Formula, Space group, Theory, Result
C10H13NO5, P-1, r2SCAN+rVV10, electron effective mass along a direction 25° from [100] 4.1 m₀; electron effective mass m_e* at 24° to [01−1] 6.3 m₀; electron effective mass m_e* at 7° to [1−1−1] 14 m₀
SrLaCoFeO6, Cm, r2SCAN+U, electron effective mass along the b axis 0.50 m₀; electron mass parallel to the c-axis 0.58 m₀; electron effective mass perpendicular to the bc plane 1.6 m₀
Ba3Sb2Se7, C2/c, r2SCAN+rVV10, electron effective mass along the b axis 1.4 m₀; electron effective mass at 17° from the c axis 1.4 m₀; m_n* at 17° to the bc-plane normal 1.8 m₀
Rb2CuZnF6, I4/mmm, r²SCAN, electron effective mass in the ab plane 12 m₀
RbCrSnO4, Pm, r2SCAN+U, electron effective mass along a direction 2° from [100] 0.42 m₀; electron effective mass along the b axis 0.43 m₀; electron m* at 2° relative to the a–b plane normal 0.71 m₀
GdZnPO, R-3m, r²SCAN, electron effective mass in the ab plane 1.1 m₀; electron mass parallel to the c-axis 0.59 m₀
Fr5PaO5, C2/m, r2SCAN+rVV10, electron effective mass along the b axis 0.41 m₀; electron effective mass at 9° from the c axis 0.50 m₀; m_n* at 9° to the bc-plane normal 0.58 m₀
CsRbAgP, P21/m, r2SCAN+rVV10, electron effective mass along the b axis 0.26 m₀; m_n* at 5° to the bc-plane normal 0.47 m₀; electron effective mass at 5° from the c axis 0.58 m₀
RbNaUBr6, P-31c, r2SCAN+U, electron effective mass in the ab plane 27 m₀
Rb2Hg3Br8, C2/m, r2SCAN+rVV10, electron effective mass m_e* at 24° to [101] 0.47 m₀; electron effective mass along the b axis 0.61 m₀; electron effective mass m_e* at 25° to [10−1] 0.66 m₀
LiNpSbS4, Imma, r2SCAN+rVV10, electron effective mass along the b axis 5.1 m₀; electron mass parallel to the c-axis 8.5 m₀; electron effective mass m_e* along the a direction 18 m₀
cesium dihydrogen phosphate (CsH2PO4), P2_1/c, r²SCAN, m_n* at 22° to the bc-plane normal 0.46 m₀; electron effective mass along the b axis 0.49 m₀; electron effective mass m_e* at 6° to [10−1] 0.50 m₀
LaSnSbO6, P312, r²SCAN, electron effective mass in the ab plane 0.44 m₀; electron mass parallel to the c-axis 0.56 m₀
C7H6N6O2, P-1, r2SCAN+rVV10, electron effective mass m_e* at 12° to [01−1] 7.6 m₀; electron effective mass m_e* at 14° to [111] 11 m₀; m_n* at 16° to the bc-plane normal 38 m₀
LaNI, C2/m, r2SCAN+rVV10, electron effective mass along the b axis 0.71 m₀; electron effective mass along a direction 4° from [100] 2.5 m₀; electron m* at 4° relative to the a–b plane normal 9.2 m₀
Cs3K(TeO3)2, P-3m1, r2SCAN+rVV10, electron effective mass in the ab plane 1.1 m₀; electron mass parallel to the c-axis 4.2 m₀
C5H5ON3, P-1, r2SCAN+rVV10, electron effective mass along a direction 7° from [100] 1.2 m₀; m_e* at 19° from b 3.9 m₀; electron m* at 17° relative to the a–b plane normal 11 m₀
C2H14N2O16P4Sc2, P2/c, r2SCAN+rVV10, electron m* at 15° relative to the a–b plane normal 11 m₀; electron effective mass along the b axis 17 m₀; electron effective mass along a direction 15° from [100] 20 m₀
C5H7I3N2, P-1, r2SCAN+rVV10, electron effective mass at 2° from the c axis 0.37 m₀; electron effective mass along a direction 18° from [100] 29 m₀
AgMgF3, Pnma, r²SCAN, electron mass parallel to the c-axis 0.48 m₀; electron effective mass m_e* along the a direction 0.50 m₀; electron effective mass along the b axis 0.50 m₀
Pb2EuI6, R-3m, r2SCAN+rVV10, electron effective mass in the ab plane 0.29 m₀; electron mass parallel to the c-axis 9.1 m₀
BaFeCl4, I4_122, r2SCAN+U+rVV10, electron effective mass in the ab plane 35 m₀
C2H5Cd2N5O8S2, P-1, r2SCAN+rVV10, m_n* at 27° to the bc-plane normal 0.60 m₀; electron effective mass m_e* at 13° to [11−1] 0.64 m₀; electron effective mass at 12° from the c axis 0.80 m₀
TbDyCu2O2Se2, P4mm, r²SCAN, electron effective mass in the ab plane 0.24 m₀; electron mass parallel to the c-axis 0.40 m₀